4H-SiC (No. 186), complex of Si-site Mg and a Si antisite on the C site, 4H polytype, charge +3, spin 1/2, on the quasi-cubic site of C and the quasi-cubic site of Si, about Cs symmetry, nucleus: Si with 4 C at 1.82 to 1.97 Å, 1 Mg at 2.39 Å and 3 Si at 2.45 to 2.49 Å, part of the defect, 4.29 Å from the atom with the most spin / HSE (remark: the isotropic part lacks core polarization) / isotropic hyperfine interaction with the ²⁹Si nucleus: 3.35 MHz / ²⁹Si dipolar hyperfine coupling T (A∥ = a_iso + 2T): 0.23 MHz
diamond cubic Si, complex of an As substitutional and a S substitutional, charge 0, spin 1/2, about Cs symmetry, nucleus: Si with 1 S at 2.30 Å and 3 Si at 2.33 to 2.35 Å, with the most spin, mean of 2 alike / PBEsol on HSE06 geometries (remark: the cell is far too small for this state; the isotropic part lacks core polarization) / isotropic hyperfine interaction with the ²⁹Si nucleus: -22.4 MHz / ²⁹Si dipolar hyperfine coupling T (A∥ = a_iso + 2T): -7.69 MHz
zinc-blende Si₀.₅Ge₀.₅ (No. 216), Si-site Fe, an ordered alloy, charge -1, spin 5/2, about Td symmetry, nucleus: Si with 4 Ge at 2.39 to 2.40 Å, 3.93 Å from the atom with the most spin, mean of 12 alike / r2SCAN on HSE06 geometries (remark: the ground state is unsure; the isotropic part lacks core polarization) / isotropic hyperfine interaction with the ²⁹Si nucleus: -5.35 MHz / ²⁹Si dipolar hyperfine coupling T (A∥ = a_iso + 2T): -0.79 MHz
beta-Si₃N₄ (No. 176), Si-site Os, charge +2, spin 1, about Cs symmetry, nucleus: Si with 4 N at 1.70 to 1.79 Å, 3.17 Å from the atom with the most spin / DD-PBE0 on HSE06 geometries (remark: the ground state is unsure; the isotropic part lacks core polarization) / isotropic hyperfine interaction with the ²⁹Si nucleus: -2.07 MHz / ²⁹Si dipolar hyperfine coupling T (A∥ = a_iso + 2T): -0.88 MHz
ZrSiO4 (I41/amd), F on O's site next to N on O's site, charge +1, spin 1/2, about Cs symmetry, nucleus: Si with 3 O at 1.62 to 1.63 Å and 1 N at 1.74 Å, 1.74 Å from the atom with the most spin / HSE (remark: the isotropic part lacks core polarization) / isotropic hyperfine interaction with the ²⁹Si nucleus: 33.7 MHz / ²⁹Si dipolar hyperfine coupling T (A∥ = a_iso + 2T): 1.01 MHz
monoclinic ZrO₂, complex of Zr-site Al and Zr-site Si, charge 0, spin 1/2, about C1 symmetry, nucleus: Si with 4 O at 1.64 to 1.66 Å, part of the defect, 2.89 Å from the atom with the most spin / DD-PBE0 on HSE06 geometries (remark: a lower, rearranged state exists; the isotropic part lacks core polarization) / isotropic hyperfine interaction with the ²⁹Si nucleus: 18.1 MHz / ²⁹Si dipolar hyperfine coupling T (A∥ = a_iso + 2T): -0.63 MHz
alpha-quartz SiO₂, complex of O-site S and interstitial Cu, charge 0, spin 1/2, about C1 symmetry, nucleus: Si with 3 O at 1.63 to 1.66 Å, 1 Cu at 2.26 Å and 1 S at 2.42 Å, 2.26 Å from the atom with the most spin / HSE (remark: this charge is never the stable one; the isotropic part lacks core polarization) / isotropic hyperfine interaction with the ²⁹Si nucleus: -414 MHz / ²⁹Si dipolar hyperfine coupling T (A∥ = a_iso + 2T): -22.5 MHz
hafnon (HfSiO₄), complex of O-site N and Hf-site Y, charge 0, spin 1, about Cs symmetry, nucleus: Si with 3 O at 1.58 to 1.60 Å and 1 N at 1.77 Å, 1.77 Å from the atom with the most spin / DD-PBE0 on HSE06 geometries (remark: the isotropic part lacks core polarization) / isotropic hyperfine interaction with the ²⁹Si nucleus: 25.3 MHz / ²⁹Si dipolar hyperfine coupling T (A∥ = a_iso + 2T): -0.33 MHz